Q: What does r2SCAN+rVV10 give for single Cs atom on free-standing monolayer 1H-WS2 with one S of the top layer substituted by O (relaxed adsorption geometry, approach from above) (remark: this method missed its lab check)?
A: The height above the sheet's mid-plane is 3.85 Å.

Q: What does r2SCAN+rVV10 give for one N atom interacting with a free-standing 1H-WS2 monolayer containing one V_S on its top face (at the saddle point for passage through the sheet) (remark: a lower path may be missing)?
A: The height above the sheet's mid-plane is -1.96 Å, the Bader charge of N is -1.12 e, the magnetic moment in the PAW sphere of N is 0.12 μB, the shortest distance from the guest N to the sheet's S is 1.58 Å, the shortest distance from the guest N to the sheet's W is 2.15 Å and the largest displacement of an atom of the sheet is 0.85 Å.

Q: What does r2SCAN+rVV10 give for one H atom on free-standing monolayer h-BN with a 21.8° tilt boundary of pentagons and heptagons, with B-B bonds (the relaxed defect's two sides differ, and one is called the upper, where it lands from below)?
A: The height above the sheet's mid-plane is -1.01 Å, the Bader charge of H is -0.69 e, the magnetic moment in the PAW sphere of H is 0.08 μB, the shortest distance from the guest H to the sheet's B is 1.34 Å, the largest displacement of an atom of the sheet is 0.22 Å and the net spin moment is 1 μB.

Task: estimate the r2SCAN+rVV10 result for single Nb atom on a suspended 1T-PtSe2 monolayer containing a single Pt vacancy (TS for passing through the sheet).
Answer: height above the sheet's mid-plane 2.17 Å, Bader charge of Nb 1.37 e, Hirshfeld moment of Nb 1.23 μB, net spin moment 1 μB, shortest Nb-Se distance 2.37 Å and shortest Nb-Pt distance 2.49 Å